formula	case	theory	remark	activation barrier from the adsorbed state [eV]	ΔE‡ relative to the separated reactants [eV]
a-HfO2 (F coverage: 6.7 nm⁻²)	reaction Ru(dmbd)(CO)3 → Ru(dmbd)(CO)2* + CO (Ru(dmbd)(CO)3 = tricarbonyl(2,3-dimethylbutadiene)ruthenium), 1.19 nm² cell	HSE06-D3(BJ)//r2SCAN+rVV10	r2SCAN+rVV10 missed its lab check on barriers; one patch of a glass that a learned potential made; the slab has a lower form	1.37	0.12